Computed values

- CaGeVO5 (C2/c): hybrid DFT (HSE06) ε_inf 4.32, refractive index (RI) 2.08, Δn 0.306, normal-incidence reflectance below the band gap 0.123, electronic dipole polarizability 11.9 Å³ per formula unit
- CaAlF5 (P21/c): hybrid DFT (HSE06) ε_inf 1.93, refractive index (RI) 1.39, Δn 0.006, normal-incidence reflectance below the band gap 0.026, electronic dipole polarizability 5.07 Å³ per formula unit
- ZnMgO2 (No. 122): hybrid DFT (HSE06) ε_inf 3.20, refractive index (RI) 1.79, Δn 0.010, normal-incidence reflectance below the band gap 0.080, electronic dipole polarizability 4.77 Å³ per formula unit
- SrCuCoF6 (C2): r2SCAN+U and HSE06 ε_inf 2.17, phonon contribution to the static permittivity 4.55, refractive index (RI) 1.47, Δn 0.047, normal-incidence reflectance below the band gap 0.037, electronic dipole polarizability 8.59 Å³ per formula unit